First-principles data

Calculations on the reaction Br* + H* → HBr(g) (recombinative desorption) at two bonded surface atoms (Si-Br and Si-H) on otherwise H-passivated Si(110) surface (surface cell area 1.25 nm²) with r²SCAN+rVV10 yield a change in zero-point energy on reaction to the separated products of -0.09 eV.